{"compound": "free pair of neutral aluminum and phosphorus atoms", "system": "lowest electronic state found, relative to the separated-atom limit", "method": "scalar-relativistic LDA", "remark": "not checked against measurements", "interatomic potential energy U(r) at r = 0.125 Å [eV]": 9963.5, "interatomic potential energy U(r) at r = 0.15 Å [eV]": 7326.7, "interatomic potential energy U(r) at r = 0.2 Å [eV]": 4287.6, "interatomic potential energy U(r) at r = 0.25 Å [eV]": 2692.2, "interatomic potential energy U(r) at r = 0.3 Å [eV]": 1797.2, "interatomic potential energy U(r) at r = 0.35 Å [eV]": 1269.4}
{"compound": "monoclinic ZrO2", "space_group": "P21/c", "system": "F on O's site next to Si on Zr's site, charge +1, on the O site with 3 Zr at 2.05 to 2.16 Å", "method": "r2SCAN", "remark": "such values missed their lab check", "initial-state O 1s BE shift vs. pristine bulk (one atom, 1.9 Å from defect center) [eV]": 0.46, "initial-state O 1s BE shift vs. pristine bulk (one atom, 2.0 Å from defect center) [eV]": 0.32, "initial-state O 1s BE shift vs. pristine bulk (one atom, 2.1 Å from defect center) [eV]": 0.18, "initial-state O 1s BE shift vs. pristine bulk (one atom, 2.3 Å from defect center) [eV]": 0.14, "initial-state O 1s BE shift vs. pristine bulk (one atom, 2.6 Å from defect center) [eV]": -0.45, "initial-state O 1s BE shift vs. pristine bulk (one atom, 3.0 Å from defect center) [eV]": 0.64}
{"compound": "AlN(0001) with 0.75 ML NH₂ + 0.25 ML NH₃ on the surface Al atoms", "system": "reaction N-H* + MoO2Cl2 → N-MoOCl2(OH)*, cell footprint 1.00 nm², gas pressure set to 10 Pa", "method": "transition-state theory on r²SCAN+rVV10", "remark": "this method missed its lab check on sticking probabilities; a higher saddle may lie on the way; includes a surface proton's move; other bonds change too; the polar slab has an unscreened field; with estimated vibrations", "log10(A / s⁻¹) for the reaction from the adsorbed state at 250 °C": 13.3, "log10 of the forward rate constant from the adsorbed state (s⁻¹) at 250 °C": 9.6}
{"compound": "Pd(111)/Pca2_1-Hf₀.₅Zr₀.₅O₂(111)/Pd(111) junction in short circuit", "system": "idealized single-domain stack with sharp interfaces, ordered alloy film of 6 cation planes, its in-plane lattice imposed on cubic close-packed Pd, polarization taken as the change from cubic fluorite", "method": "r²SCAN+rVV10", "remark": "this method missed its lab check; includes any change in the interface's bonding", "n-type Schottky barrier for P away from the electrode relative to P toward it [eV]": 0.17, "Φ_n(P away from electrode) − Φ_n(P toward electrode), scaled to a thick film [eV]": 0.19, "λ_eff [Å]": 0.026}